Calculated properties

MgIn$_4$Sb$_4$S (R3m)
functional: PET-OMat-S (machine-learned potential)
formation energy: -0.28 eV/atom